Calculated properties

Formula & Space group & System & Theory & Remark & Result \\
\hline
reaction CO* → C* + O* on Al/Cu-terminated θ-CuAl2(101) & - & - & RPBE//rev-vdW-DF2 & not checked against measurements; the surface itself rearranges & reaction energy with each species adsorbed separately -1.18 eV \\
isolated Ti adatom on Cu(111) under 3% biaxial compressive strain & - & - & RPBE & the same calculation in r2SCAN+rVV10 missed its lab check on metal adatoms & ΔE_ads from the free atom (negative = exothermic) -2.886 eV \\
amorphous In-Zn oxide (In:Zn = 2:1) & - & O atom (bonded to 4 In at 2.08 to 2.22 Å), defect-free, quenched sample 6 & LAK on r2SCAN geometries & such values missed their lab check; a learned potential made the glass & ¹⁷O NMR quadrupolar coupling parameter C_Q 1.61 MHz \\
amorphous In-Zn mixed oxide with a molar In-to-Zn ratio of 5:1 & - & O atom (neighbours Zn at 2.01 Å (which has 3 O), In at 2.05 Å (6 O), Zn at 2.09 Å (4 O), In at 2.18 Å (6 O); 2.76 Å from the defect) at an O vacancy (charge 0; the missing O was bonded to 1 In and 2 Zn; nearest metals Zn at 1.6 Å, Zn at 1.6 Å, In at 1.8 Å, In at 3.1 Å and In at 3.6 Å) & LAK with a full core hole on r2SCAN geometries & such values missed their lab check; a learned potential made the glass & chemical shift of the O K absorption edge onset vs. the same atom with the defect absent -0.15 eV; ΔE_centroid (O K-edge XAS, relative to the same atom without the defect) 0.01 eV \\
α-cristobalite SiO2(101) slab bearing 4.9 single silanols (≡Si-OH) per square nanometer of surface & - & band of the Si-O stretch of OH bonded to Si (mixed with the bend of OH bonded to Si; motion of the slab's own bonds; 6 modes per cell) at the reacting site after the step O-SiMe3* + [AlMe2(OiPr)]2 → O-Al2Me3(OiPr)2* + SiMe4 (earlier: SiMe3(NMe2) binds at O-H and loses NMe2 as HNMe2), simulation cell of 1.6 nm² & DFT (PBEsol) & such values missed their lab check in r2SCAN+rVV10; the product may have lower forms & harmonic freq. (intensity-weighted avg.) 907 cm-1 \\
single interstitial In atom in a-La2Si2O7 & - & in charge state +2, EF = (E_VBM + E_CBM)/2, averaged over the most favourable site per cell & r2SCAN meta-GGA & not checked against measurements; a learned potential made the glass & solution energy relative to bulk In 0.96 eV; solution energy relative to a free In atom -1.44 eV \\
single N atom inserted into amorphous Ta75Si25 & - & avg. over cells, w/o ZPE & PBEsol on rescaled r2SCAN geometries & not checked against measurements; for H in metallic glasses such barriers are mostly above the measured ones; a learned potential made the glass & permeation activation energy (per atom, referenced to gas-phase N2) -0.62 eV \\
4-atom Pd cluster on a free-standing MoS2 monolayer with 1/16 of the top-layer S atoms removed & - & most stable structure located, not reacted with the substrate & HSE06+D3(BJ)//r2SCAN+rVV10 & the same calculation in r2SCAN+rVV10 missed its lab check; the flat form isn't level & E_bind per atom, free-atom reference (positive = stable) 2.98 eV \\
gaseous GeOI & - & name: iodooxogermanium & binary-encounter-Bethe (BEB) theory on G0W0 levels//ωB97X-D3(BJ) & not checked against measurements & total EI cross section (70 eV) 10.1 Å²; total EI cross section (100 eV) 9.54 Å²; total EI cross section (200 eV) 7.26 Å²; total EI cross section (500 eV) 4.13 Å²; total EI cross section (1000 eV) 2.47 Å² \\
InGaZnO4 (amorphous, low density, 4.75 g/cm³) & - & O atom (bonded to 1 In, 1 Ga and 1 Zn; 3.84 Å from the defect) at an O vacancy holding one H (charge -1; as H on metal; the missing O was bonded to 2 In, 1 Ga and 1 Zn; nearest metals In at 1.7 Å, Ga at 2.0 Å, In at 2.4 Å, Zn at 2.7 Å and Zn at 3.4 Å) & r2SCAN meta-GGA & such values missed their lab check; a learned potential made the glass; it may ionize in a larger cell; metals trap two of the electrons, and in HSE06 such forms are almost never as stable as charge +1 & ¹⁷O NMR quadrupolar coupling parameter C_Q 4.77 MHz; η (EFG) 0.32 \\
gas-phase abstraction Pt(MeCp)(CH3)3 + F → Pt(cyclo[C(CH2)CHCHCHCH])(CH3)3 + HF & - & - & ωB97X-D3(BJ) & - & reacting C-H bond length in reactant 1 1.10 Å; Mayer bond order of the reacting C-H bond in the first reactant 0.95; Hirshfeld charge of Pt in the first reactant 0.49 e; Hirshfeld partial charge on C at the reaction center of the first reactant -0.11 e \\
polar o-ZrO2 co-doped on the cation sublattice with Mg (3.12%) and W (3.12%) & - & no applied stress, one quasirandom Zr30MgWO64 supercell, single-domain homogeneous reversal by way of the T phase (P4_2/nmc) & DFT-LDA & not checked against measurements & ferroelectric switching energy barrier 33.2 meV per formula unit; energy of the switched state referenced to the as-built state, dopants staying on the same sites -0.6 meV per formula unit; ½ΔP on switching, c-axis component 55.9 μC cm⁻² \\
N2H4* → NH2NH* + H* on Ir(211) at an hfac precoverage of 1.6 nm⁻² & - & 1.82 nm² cell, hfac: hexafluoroacetylacetonate & rev-vdW-DF2 & this method missed its lab check on clean surfaces' barriers; any barrier to entering the layer is left out & ETS relative to the gas-phase reactant -1.76 eV \\
Mg-for-S substitution in a freestanding 2H-phase WS2 monolayer & - & - & rev-vdW-DF2 & such values missed their lab check & (2+/+) charge transition level above the VBM -0.58 eV; (2+/+) charge transition level below the CBM 2.45 eV; absolute (+2/+1) transition level (vacuum level = 0) -6.51 eV; (+/0) charge transition level above the VBM 0.50 eV; (+/0) charge transition level below the CBM 1.36 eV; absolute (+1/0) transition level (vacuum level = 0) -5.43 eV \\
Pb_Sn in free-standing monolayer 1T-SnSe2 & - & - & dielectric-dependent range-separated hybrid r2SCAN & the defect holds the carrier little better than the perfect sheet does; such values missed their lab check & (2+/+) charge transition level above the VBM 0.35 eV; (2+/+) charge transition level below the CBM 2.01 eV; absolute (+2/+1) transition level (vacuum level = 0) -6.70 eV; (+/0) charge transition level above the VBM 0.22 eV; (+/0) charge transition level below the CBM 2.14 eV; absolute (+1/0) transition level (vacuum level = 0) -6.83 eV \\
CF_ad → Cad + F_ad on the (111) surface of Pt & - & - & harmonic transition-state theory on optB88-vdW//rev-vdW-DF2 & the same calculation in rev-vdW-DF2 missed its lab check on barriers & log10 of the forward rate constant in s⁻¹ at 200 °C -5.8; log10 of the forward rate constant in s⁻¹ at 300 °C -2.4; log10 of the forward rate constant in s⁻¹ at 400 °C -0.1; log10(k_rev/s⁻¹) at 300 °C, per site at unit coverages 6.5 \\
h-BN & - & complex formed by carbon substituting for boron and oxygen substituting for nitrogen, at the measured lattice, charge 0, atom: C with 2 N at 1.40 Å, part of the defect & HSE06 ΔSCF on r2SCAN geometries & such values missed their lab check & C 1s core-level shift with respect to C_N in the -1 charge state 6.19 eV \\
cubic Ta & #229 & randomly distributed substitutional Re on Ta sites, 3.0 for every 100 atomic sites of the perfect crystal & r2SCAN on PBEsol geometries & - & approximate Ta share of the projected DOS at the Fermi level 99 %; approximate Re share of the projected DOS at the Fermi level 1 % \\
MoBr* dissociation to Mo* and Br* on the Mo(111) surface & - & - & rev-vdW-DF2 & this method puts whole depositions too far uphill & reaction energy with each species adsorbed separately 0.03 eV \\
reaction Ti(CH3)Cl3(g) + Si2Cl6(g) + 5 H2(g) → TiSi2(s) + CH4(g) + 9 HCl(g) & - & - & RPBE//rev-vdW-DF2 & this method missed its lab check, putting depositions too far uphill & ΔEel for the reaction 5.27 eV; Gibbs reaction energy at 200 °C, all gases at 1 bar each 3.37 eV; Gibbs reaction energy at 300 °C, all gases at 1 bar each 2.96 eV; Gibbs reaction energy at 400 °C, all gases at 1 bar each 2.56 eV \\
gas-phase dissociative ionization e⁻ + AsMe2(tBu) → AsMe2 + tBu⁺ + 2 e⁻ & - & - & ωB97M-V//ωB97X-D3(BJ) & not checked against measurements & reaction threshold energy from thermochemistry at 0 K 9.05 eV \\
overlayer of Al2O3 on (001)-oriented In0.5Ga0.5As terminated by arsenic atoms & - & As atom (bonded to 3 As at 2.47 to 2.49 Å; 0.1 Å from the defect's centre; 8.4 Å into the In0.5Ga0.5As from the interface) at a Ga vacancy (charge +1; 8.4 Å into the In0.5Ga0.5As from the interface) in a stack & PBEsol ΔSCF on HSE06 geometries & atoms' shifts narrowly missed their lab check; one small model of the interface; the alloy is an ordered stand-in; atoms move off their sites & As 3d chemical shift relative to the same atom in the absence of the defect 1.17 eV; initial-state term of ΔEB(As 3d) relative to the same atom in the defect-free model 1.21 eV; contribution of final-state screening to the arsenic 3d XPS shift compared with the same atom without the defect -0.04 eV \\
rutile O2Sn & - & interstitial nickel, q = +2, 2 unpaired e⁻, directional avg., excl. free-carrier scattering & r2SCAN + T-matrix and Boltzmann transport & this method missed its lab check on dopants that give free carriers; the defect's scattering is probably a little low; leaves out scattering by the defect's spin or reorientation & lattice contribution to the thermal conductivity at room temperature with 1 × 10¹⁷ defects per cm³ 47.1 W m⁻¹ K⁻¹; lattice thermal conductivity at room temperature for a defect concentration of 1 × 10¹⁸ cm⁻³ 46.9 W m⁻¹ K⁻¹; 300 K lattice thermal conductivity at a defect density of 1E19 cm-3 44.7 W m⁻¹ K⁻¹; lattice thermal conductivity at room temperature for a defect concentration of 1 × 10²⁰ cm⁻³ 32.9 W m⁻¹ K⁻¹; κph (T = 300 K, n_def = 1 × 10²¹ cm⁻³) 15.1 W m⁻¹ K⁻¹ \\
hexagonal NbSi2 & #180 & interstitial boron, lowest-energy site, B coordinated by 4 Si and 4 Nb, B from B2H6 with H2 as by-product & r2SCAN+rVV10 on rescaled r2SCAN geometries & not checked against measurements & heat of solution without zero-point correction 0.97 eV; ΔE_sol (with r2SCAN ZPE correction) 0.64 eV \\